Computed values

compound; symmetry; functional; energy above the convex hull [meV per atom]; cohesion energy [eV per atom]; crystallographic density Dx [g/cm3]; E_form (SOC) [eV per atom]
NaTl3Mo2O8; P-3m1; r²SCAN; 0.0; 4.77; 6.39; -1.777